Calculated properties

compound  space group  case  functional  remark  result
orthorhombic Sr$_2$CaPt$_4$Ga$_3$  C222  point defect Co$_{\mathrm{Pt}}$ (site 3 of 3), 1 in every 12 substituted  PET-OMat-S (machine-learned potential)  -  substitution energy 2.33 eV
orthorhombic FeN$_2$  Pnnm  -  DFT (r2SCAN)  doubtful: it relaxed to a cell whose proportions differ from the given one's by over 8%  density of states within about 0.4 eV of the Fermi level 0.276 states/eV per atom; spin polarisation near the Fermi level -34.42 %; shear modulus (Hill average) 154.4 GPa; Young's modulus (Hill average) 376.0 GPa; largest spin moment on one atom 1.739 μB; Poisson's ratio (Hill average) 0.218
Mg$_2$NiGa$_3$  -  (010)-cut slab, approximately 8 Å thick, indexed in the unit cell of the ordered structure  DFT (PBEsol)  -  work function 3.94 eV
trigonal Li$_3$AcBi$_2$  P-3m1  -  PET-MAD-S 1.6 (machine-learned potential)  -  elastic constant C44 22.52 GPa; Poisson's ratio (Hill average) 0.215; longitudinal speed of sound in a polycrystal 2.903 km/s; transverse speed of sound in a polycrystal 1.750 km/s; elastic Debye temperature 194.1 K
hexagonal Hf$_4$InN$_3$  P6$_3$/mmc  point defect In$_{\mathrm{Hf}}$[0] (6-fold site), 48-atom supercell, referenced to the pure elements  DFT (PBEsol)  -  formation energy 5.53 eV
hexagonal YNi$_2$Ge  P6$_3$/mmc  (10-10) facet, film thickness 3.5 Å  DFT (r2SCAN)  -  mean distance to the nearest neighbour 2.397 Å; distance between the film's outermost nuclei 2.446 Å; shortest distance between two atoms 2.388 Å
Ti2MnFe  Fm-3m  (110) surface, 8.3 Å film  BEEF-vdW  doubtful  magnetic moment 0.45 μB/atom
tetragonal PtPdAgGa  P4mm  -  MS1  -  density of states within about 0.4 eV of the Fermi level 0.260 states/eV per atom
monoclinic Mn$_2$Fe  C2/m  -  DFT (PBEsol)  -  lattice constant a 8.906 Å; lattice constant b 2.438 Å; lattice constant c 5.768 Å; density 9.056 g/cm³; mean distance to the nearest neighbour 2.383 Å; β of the conventional cell 104.0 °
Ba2Cu2Cd2S5  C2/m  (100) surface, 19.9 Å film  hybrid DFT (HSE06)  -  electron affinity 2.18 eV
trigonal TlCdInBr$_6$  P312  -  SG4  -  mean electronic relative permittivity 3.887; long-wavelength refractive index (mean over directions) 1.972
tetragonal Cd$_5$OS$_4$  I-4m2  (100) facet, film thickness 8.1 Å  HISS  doubtful: the cells may differ in a second way, such as a distortion that only some of them made, so their differences needn't come from the stated change  electron affinity 4.07 eV
orthorhombic CdZn$_3$STe$_3$  Pmm2  point defect Se$_{\mathrm{Te}}$ (next to 2 Cd and 2 Zn), 1 in every 12 substituted  DFT (r2SCAN)  -  lattice constant a 4.247 Å; lattice constant b 8.586 Å; lattice constant c 5.965 Å; mean distance from the doped site to its 4 nearest neighbours 2.593 Å; change in volume per atom -1.267 %
LaScAgGa  F-43m  neutral Sc-on-La antisite, 32-atom cell, from the pure elements  DFT (PBEsol)  -  formation energy -0.34 eV
ordered Ba$_{0.75}$Sr$_{0.25}$  -  (001)-cut slab, ~14 Å slab cut parallel to {110} of the cubic parent structure, with Ca occupying the outermost Ba sites  hybrid DFT (HSE06)  doubtful: this k-mesh is coarse for a metal  work function 2.48 eV
orthorhombic In$_6$AsSb$_5$  Amm2  (010) facet, film thickness 8.9 Å  DFT (PBEsol)  -  work function 4.41 eV